1. antifluorite sodium selenide (Fm3̄m), (110)-oriented surface, 14.5 Å thick film: HSE06@PBE ionisation energy 5.26 eV